With HSEsol, we obtain for the Fe6SiGe2 (10-10) surface in P-62m (22.3 Å thick) a net magnetic moment of 1.61 μB/atom.

With PBEsol, we obtain for the RhMnHf2 (110) surface in Fm-3m (11.2 Å thick) a net magnetic moment of 0.23 μB/atom.

Calculations on In3Ho in Pm-3m with BEEF-vdW yield a net magnetic moment of 0.90 μB/atom.

With LDA, we obtain for the Ni5Fe (010) surface in Cmmm (15.6 Å thick) a net magnetic moment of 0.98 μB/atom.

With PBEsol, we obtain for MnTl2Br4Cl2 in I4/mmm a net magnetic moment of 0.33 μB/atom.

With PBEsol, we obtain for the Pb2RuSrO6 (001) surface in P21/c (8.3 Å thick) a net magnetic moment of 0.05 μB/atom.

Calculations on the HoSF (100) surface in P4/nmm (7.5 Å thick) with r2SCAN (remark: doubtful: the cell isn't fully relaxed) yield a net magnetic moment of 1.33 μB/atom.

With PBEsol, we obtain for the TiVSi4 (110) surface in F222 (6.0 Å thick) a net magnetic moment of 0.19 μB/atom.

Calculations on alpha-Sr2VO4 in I4/mmm with v2-sregTM yield a net magnetic moment of 0.14 μB/atom.

With r²SCAN+rVV10, we obtain for Rb2Co2NiS4 in Fmmm a net magnetic moment of 0.22 μB/atom.

Calculations on a film, in (11-20) orientation, of SnPdSe2 (around 8 Å in thickness, indices relative to the ordered structure's axes, outermost Sn exchanged for Fe) with r2SCAN yield a net magnetic moment of 0.36 μB/atom.

Calculations on the (100) surface of NpCu2Ge2 in I4/mmm (8.0 Å film) with PBEsol (remark: doubtful) yield a net magnetic moment of 0.86 μB/atom.